When the gas-phase reaction GeH3(OtBu) → GeH2 + tBuOH is calculated with CCSD(T)//PBE0-D3(BJ) (remark: not checked against measurements), the Δ‡H at 298 K (one step) is 231.1 kJ/mol.
When N(CH3)3 adsorbed on Co(0001) is calculated with optB88-vdW//rev-vdW-DF2 (remark: the same calculation in rev-vdW-DF2 missed its lab check), the adsorption energy E_ads (negative = bound) is -1.09 eV and the formation energy relative to CH4(g), NH3(g) and H2(g) is 1.52 eV.
When the reaction Ge-O + HF → Ge-F + H-O of one molecule with one Ge-O bond in a-GeO2 (min. found across such bonds) is calculated with PBE0-D3(BJ) on r2SCAN+rVV10 geometries (remark: barely checked against measurements; a learned potential made the glass; probably about 0.2 eV too low, to judge by coupled cluster on molecules; the attacked bond doesn't fully break), the saddle-point energy (isolated molecule + pristine glass taken as zero) is 0.03 eV.
When the aqueous cleavage of the In-O bond of In(OH)2(H2O)-OSi(OH)3 (a cluster model of a silicate of In) by acid hydrolysis with H3O⁺ (microsolvated by 3 additional H2O, c(etchant) = 1 mol/L, bond hydrolysis) is calculated with ωB97M-V/C-PCM//B3LYP-D4 (remark: this method missed its lab check; the metal has fewer neighbors than in many solids, so may react far more easily than its film; the metal may hold too few waters; ωB97M-V's barriers on metals are below measured ones; forms with a further bridge, which can be much lower, were left out), the overall free-energy barrier ΔG‡ (25 °C, largest climb from the reactants or any earlier minimum) is 49.8 kJ/mol and the decadic logarithm of the Eyring–Polanyi rate per bond in s⁻¹ at 25 °C with etchant at 1 mol dm⁻³ is 4.1.
We ran RPBE + transition-state theory with r2SCAN vibrations on hexagonal dipalladium silicide (Pd2Si) (P-62m) (Si excess of 0.2 at.%) (remark: the same calculation in r2SCAN missed its lab check on diffusion in compounds; the crystal distorts easily, so it may depend on the cell; a lower path may exist) and found that its activation energy for net-transport (non-tracer) diffusion of whole formula units along the c axis at 300 °C is 1.30 eV.
We ran HISS on S_Si in zinc blende SiGe (chemically ordered alloy, total spin moment of 1 μ_B in the +1 charge state and 0 μ_B in the 0 charge state) (remark: this method missed its lab check) and found that its (+/0) thermodynamic transition level above the valence band edge is 1.04 eV and its (+/0) thermodynamic transition level below the conduction band edge is 0.31 eV.
When S segregant at the coincidence interface between Mo(110) and β-Si3N4(0001) (lowest-energy site, one solute atom per 1.05 nm², 15:2 surface unit cell match, twist angle 19.5°, Si3N4 strain 3.6% and 1.5%) is calculated with r²SCAN (remark: an idealized interface, with no sites tried inside the Si3N4), the d_min(S-Mo) at the S solute is 2.43 Å, the d_min(S-N) at the S solute is 3.20 Å, the Bader charge on the S solute atom is -0.99 e and the Voronoi volume of the S solute is 17.2 Å³.
We ran PBE0-D3(BJ)//ωB97X-D3(BJ) on the electron-induced loss of a singly charged chlorine cation from gas-phase WF5Cl leaving neutral WF5 and 2 free electrons (remark: not checked against measurements) and found that its thermochemical threshold at 0 K is 16.26 eV.
We ran DLPNO-CCSD(T)/CBS//B3LYP-D4 plus ωB97M-V/SMD solvation on the transformation of H2O2 plus Si(OH)(GeH3)(SiH3)2 into H2O plus Si(OH)(GeH3)(SiH3)(OSiH3) under aqueous conditions (in pure water, 1 M undissociated molecules, continuum solvation only) (remark: checked against only a few measurements) and found that its Gibbs free energy of reaction at 25 °C is -527.3 kJ/mol.
When CH2C(CH)OH(a) → CH2C(CH)O(a) + H(a) on the Ni(111) facet is calculated with r2SCAN+rVV10//rev-vdW-DF2 (remark: the same calculation in rev-vdW-DF2 missed its lab check), the activation energy (E_a) relative to the adsorbed reactant state is 0.95 eV.
We ran scalar-relativistic LDA on a single gas-phase pair of neutral Al and Tc atoms (b = 0 trajectory on the lowest electronic state found, as a function of relative translational energy) (remark: not checked against measurements) and found that its closest-approach distance at 1 eV is 1.700 Å, its closest-approach distance at 3 eV is 1.621 Å, its closest-approach distance at 10 eV is 1.459 Å, its closest-approach distance at 30 eV is 1.246 Å, its closest-approach distance at 100 eV is 0.988 Å and its closest-approach distance at 300 eV is 0.743 Å.
We ran PBEsol ΔSCF on r2SCAN+rVV10 geometries on a surface O atom (bonded to H and Si, and to Hf of the adsorbate; donating an H bond to Cl; 0.2 Å above the adsorbate-free surface's top heavy atom) beside the adsorbed product of the step Ta-O-H* + HfCl4 → Ta-O-HfCl3* + HCl (earlier: TaCl5 binds at O-H and loses Cl as HCl, then H2O replaces the grafted group's Cl with OH, releasing HCl (four times)) on α-cristobalite SiO2(101) with 4.9 single silanols per nm² (coverage 0.61 per nm²) (remark: its lab check passed, but had no case like this; the product may have lower forms) and found that its O 1s binding energy (referenced to the vacuum level of the adsorbate-free surface, calibrated to one measured line) is 538.98 eV and its O 1s CLS relative to the substrate component is 1.04 eV.
We ran RPBE ΔSCF on r2SCAN+rVV10 geometries on a surface W atom (bonded to H and 10 W, and to C of the adsorbate; level with the adsorbate-free surface's top heavy atom; one of 2 alike) beside reacted SiMe2(NMe2)2 (split into C5H15N2Si (on W) and CH3 (on W)) on bare W(110) surface (surface coverage 0.88 nm⁻²) (remark: its lab check passed, but had no case like this; other products may be lower) and found that its W 4f7/2 binding energy (referenced to the Fermi level, calibrated to one measured line) is 31.21 eV and its W 4f7/2 CLS relative to the substrate component is -0.18 eV.
We ran scalar-relativistic r2SCAN on a single gas-phase pair of neutral Rh and Ir atoms (lowest electronic state found, unrestricted calculation) and found that its N↑ − N↓ at 0.4 Å separation is 4, its N↑ − N↓ at 0.5 Å separation is 2, its N↑ − N↓ at 0.6 Å separation is 4, its N↑ − N↓ at 0.8 Å separation is 2, its N↑ − N↓ at 0.9 Å separation is 2 and its N↑ − N↓ at 1 Å separation is 2.
When a vacancy of Te in free-standing monolayer 2H-MoTe2 is calculated with r2SCAN+rVV10 (remark: not checked against measurements), the ΔH_f (neutral, Δμ_Te = 0, bulk Te reference) is 2.59 eV, the E_f (q = 0, Mo-rich) is 2.26 eV and the E_f (q = 0, Te-rich) is 2.59 eV.
When [TiCl5(H2O)]− in water (oct., spin mult. 1) is calculated with B3LYP-D4/C-PCM with no outer waters, the largest harmonic wavenumber is 3807 cm⁻¹.
We ran r2SCAN+rVV10 on the PtS2(1L)/Ga2S3(1L) stack (polar Ga2S3, α-In2Se3 prototype) (1×1 PtS2 overlayer on the sixfold side of a 1×1 polar layer strained to match it, polarization directed away from the overlayer) (remark: not checked against measurements) and found that its energy of the PtS2 valence-band top with respect to the polar layer's valence-band top is 0.636 eV, its valence band maximum of PtS2 relative to the vacuum level below the polar layer is -4.769 eV, its CBM of PtS2 relative to the CBM of the polar layer is 0.434 eV and its PtS2 CB edge vs. vacuum below the polar layer is -2.850 eV.
We ran PBEsol on rescaled r2SCAN geometries on a free-standing (110) nanofilm (thickness 0.47 nm) of cubic elemental tantalum (Ta) (Im-3m) (2-layer slab at 300 K, current in the [001] direction) (remark: not checked against measurements) and found that its ballistic-limit G/W (chemical potential shift Δμ = -0.2 eV) is 13.3 G₀/nm, its ballistic-limit G/W (chemical potential shift Δμ = -0.1 eV) is 13.9 G₀/nm, its ballistic-limit G/W (chemical potential shift Δμ = +0.1 eV) is 12.8 G₀/nm and its ballistic-limit G/W (chemical potential shift Δμ = +0.2 eV) is 11.4 G₀/nm.
When the reaction Ge2H6(g) → Ge2H5* + H* (dissociative adsorption) at two neighbouring rebonded atoms at a step's foot (bare Si and bare Si) on clean vicinal Si(001)-2×1 with rebonded SB steps (4.73 nm² supercell) is calculated with transition-state theory on r2SCAN+rVV10 (remark: this method missed its lab check on barriers; the steps were kept buckled, though a level form with spins is lower in some methods), the log rate (base 10, s⁻¹ per free site) with the gas at 1 Torr as the initial state, at 800 °C is 4.2 and the log rate (base 10, s⁻¹ per free site) with the gas at 1 Torr as the initial state, at 1000 °C is 3.8.
We ran LAK on r2SCAN geometries on an O atom (bonded to 1 Ga and 2 Zn; 3.71 Å from the defect) at an O vacancy (charge 0; the missing O was bonded to 4 Zn; nearest metals Zn at 1.5 Å, Zn at 1.6 Å, Zn at 2.3 Å, Zn at 2.4 Å and Zn at 3.6 Å) in amorphous gallium-zinc oxide (1:5 Ga:Zn) (remark: such values missed their lab check; a learned potential made the glass) and found that its ¹⁷O quadrupole coupling C_Q (eQV_zz/h) is 4.32 MHz.
We ran r2SCAN-D4//ωB97X-D3(BJ) on the gas-phase dissociative electron attachment e⁻ + GeH2MeCl → GeHMeCl⁻ + H (remark: not checked against measurements) and found that its thermochemical threshold at 0 K is 1.36 eV.
When gaseous GeClBr2 (name: dibromochlorogermyl radical) is calculated with binary-encounter-Bethe (BEB) theory on Hartree-Fock orbitals with an ωB97M-V threshold (remark: not checked against measurements), the total cross section for ionization by electron impact at 10 eV is 0.0771 Å², the total cross section for ionization by electron impact at 12 eV is 0.350 Å², the total cross section for ionization by electron impact at 15 eV is 2.27 Å², the total cross section for ionization by electron impact at 20 eV is 5.89 Å², the total cross section for ionization by electron impact at 30 eV is 10.3 Å² and the total cross section for ionization by electron impact at 50 eV is 13.3 Å².
When an antiparallel bilayer of WS2 on MoS2 in AbA CbC stacking (sites lettered from the bottom, anions in capitals, strained to a common lattice) is calculated with rev-vdW-DF2 (remark: not checked against measurements), the potential step ΔV (upper minus lower vacuum) is 34.0 mV, the interlayer shear mode (SM) frequency for rigid layers is 15.2 cm⁻¹ and the interlayer breathing mode frequency in the rigid-layer approximation is 31.0 cm⁻¹.
When the transformation of H2O2 plus Ge(OH)3(NH2) into NH3 plus Ge(OH)3(OOH) under aqueous conditions (in pure water, 1 M undissociated molecules, continuum solvation only) is calculated with PBE0-D3(BJ)/SMD//B3LYP-D4 (remark: checked against only a few measurements), the Gibbs free energy of reaction at 25 °C is 1.2 kJ/mol.